- WO2(CH3)Cl adsorbed on W(110): r²SCAN+rVV10//rev-vdW-DF2 (remark: the same calculation in rev-vdW-DF2 missed its lab check; some starts fell apart, so it may be short-lived) ΔE$_{form}$, energy zero set by solid W and CH$_{4}$, HCl, H$_{2}$O and H$_{2}$ gases -3.56 eV
- the reaction HCOOH* → HCOO* + H* on Rh(111): harmonic transition-state theory on rev-vdW-DF2 (remark: this method missed its lab check on barriers) log10 of the forward rate coefficient in s⁻¹ at 200 °C 10.5, log10 of the forward rate coefficient in s⁻¹ at 300 °C 11.0, log10 of the forward rate coefficient in s⁻¹ at 400 °C 11.3, base-10 logarithm of the per-site reverse rate constant in s⁻¹ at 300 °C and unit coverages 5.4, log10 of the fraction of gas-phase collisions with the surface that lead to reaction at 300 °C -0.1
- free-standing (0001) film of 12 cation layers cut from layered hexagonal (P63/mmc) AlN, indexed on a 3.3 × 3.3 × 4.1 Å cell, bare: HSE06 on r²SCAN+rVV10 geometries (remark: not checked against measurements; the k-mesh can miss a band edge) ionization energy averaged over both surfaces 5.65 eV, electron affinity referenced to the mean vacuum level of the two surfaces 1.32 eV, calculated band-gap energy (counting any surface states) 4.33 eV
- SiO$_{2}$ (amorphous, dried, strained and exposed Si, free OH: 1.4/nm²), C atom (bonded to 3 C and Ru; one of 3 alike) of intact adsorbed (2,4-dimethylpentadienyl)(ethylcyclopentadienyl)ruthenium, coverage 0.69 per nm²: PBEsol ΔSCF on r²SCAN+rVV10 geometries (remark: its lab check passed, but had no case like this; one small patch, and a learned potential made the glass; the surface is metastable, as it has a lower form) C 1s core-electron binding energy (CEBE) from the adsorbate-free substrate's vacuum level on a scale anchored to one measured line 292.01 eV
- amorphous Ga-Zn oxide (Ga:Zn = 1:1), H atom (neighbours Zn at 1.64 Å (which has 3 O), Ga at 2.01 Å (3 O); nearest O at 2.69 and 2.72 Å) at an O vacancy holding one H (charge -1; as H on metal; the missing O was bonded to 2 Ga and 2 Zn; nearest metals Ga at 1.5 Å, Ga at 1.6 Å, Zn at 1.9 Å, Zn at 2.4 Å and Zn at 2.9 Å): HSE06 on r²SCAN geometries (remark: such values missed their lab check, which had only other elements; a learned potential made the glass; metals trap two of the electrons, and in HSE06 such forms are almost never as stable as charge +1) NQCC C_Q for ²H 0.057 MHz, EFG asymmetry parameter η 0.18
- beta-N$_{4}$Si$_{3}$, Sn incorporated on the Si sublattice ($\mathrm{Sn_{Si}}$), net spin 1 μB at charge -1 and 0 μB at charge -2: HISS (remark: one charge is never the lowest (negative U); it has rearranged away from the named sites; such values missed their lab check) energy released on relaxing charge state -1 from the equilibrium geometry of charge state -2 to its own 1.44 eV, energy released on relaxing charge state -2 from the equilibrium geometry of charge state -1 to its own 2.87 eV
- amorphous In2O3, O atom (bonded to 4 In at 2.11 to 2.59 Å) (the lower in coupling of 2 such), defect-free, quenched sample 4: DFT (r2SCAN) (remark: such values missed their lab check; a learned potential made the glass) ¹⁷O QCC (C_Q) -3.05 MHz, EFG asymmetry parameter η 0.38
- gaseous AsFCl2, name: dichlorofluoroarsine: B2GP-PLYP-D3(BJ)//ωB97X-D3(BJ) (remark: not checked against measurements) IE_ad 10.80 eV, electron affinity (adiabatic) 1.62 eV, negative-ion vertical detachment energy 3.69 eV